Crystal; Space group; System; Theory; Remark; Result
Be5Fe2Al4; C2/m; -3.6% biaxial strain in the (001) plane; MS2; -; computed band gap 0.00 eV
HgGa2S4 (mercury thiogallate); Aem2; -; PET-MAD-S 1.6+D3(BJ) (machine-learned potential); -; formation energy -0.74 eV/atom
NiAs-type IrSn; P63/mmc; +1.5% uniaxial strain along [1-100]; DFT-PBE; -; "density of states within about 0.2 eV of the Fermi level 0.420 states/eV per atom; mean Fermi velocity 7.321 10⁵ m/s; energy relative to the unstrained cell 1.453 meV/atom; uniaxial stress, positive in tension 1.542 GPa"
ScInAlGaN4; Imma; +1.6% biaxial strain in the (010) plane, other dimensions held; DFT-PBEsol; -; "mean distance to the nearest neighbour 2.153 Å; shortest distance from In to its first shell of neighbours 2.294 Å; longest distance from In to its first shell of neighbours 2.305 Å"
ScAlGa2N4; Pm; -; DFT-PBEsol; -; mean electron effective mass 0.26 m_e
Sr2ZrSnO6; Fm-3m; -; DFT-PBEsol; -; formation energy -2.86 eV/atom
MgFeO2; P4/mmm; -; DFT-PBEsol; -; volume 9.9 Å³/atom
cubic GeTe; Fm-3m; -; GW (G0W0@PBE); doubtful: the step to a band edge, which was taken from another method's bands, may not hold here; computed smallest direct gap 0.352 eV